Calculated properties

Crystal	Symmetry	Functional	Result
(010)-oriented In₄₁CuNi₁₈Na surface	P1	RPBE	E_ad of O using RPBE 0.26 eV; adsorption energy of CO calculated with the RPBE functional -1.40 eV; O adsorption energy minus CO adsorption energy (RPBE) 1.66 eV
Sn₂₀Zn₁₉CdN₄₀	P1	HSE06 hybrid DFT	cell volume per atom 14 A^3/atom
W₆PoSe₅S₆	C2/m	r2SCAN meta-GGA	r2SCAN electronic dielectric constant 11.62
(112̄0)-oriented MoTe surface	P6₃/m	r2SCAN meta-GGA	work function Φ 5.1 eV
CsAsS₆	Pmn2₁	r²SCAN+rVV10	magnetic moment per atom 0.0 μ_B/atom
RbCs₆SiAs₇S₁₅	P1	r²SCAN+rVV10	calculated bandgap energy 2.2 eV
BiLaO₂Se	I4₁/amd	r2SCAN meta-GGA	hydrogenic donor ionization energy E_D 6.1 meV; donor Bohr radius 20.6 Å; effective static dielectric constant seen by a point charge 56.9
GaNaTe₂	I4/mcm	the study of doping limits (r²SCAN, against HSE06's band edges)	p-type Fermi level limit above E_v -0.14 eV; n-type dopability limit below the conduction-band minimum (CBM) 0.08 eV
NaCl-type hafnium monoxide	-	r2SCAN meta-GGA	D_calc 13.70 g/cm3; energy relative to competing phases 761 meV per atom; atomization energy per atom 6.71 eV per atom; D(E_F) 0.45 per eV per atom
La2CuScO6	P21/c	r2SCAN meta-GGA	formation energy per atom -3.0 eV per atom
KSrTiTaN4	P4/nmm	r2SCAN meta-GGA	cell volume per atom 16 A^3/atom
ZrBa₂Se₂S₂	I4/mmm	r2SCAN meta-GGA	r2SCAN electronic dielectric constant 6.92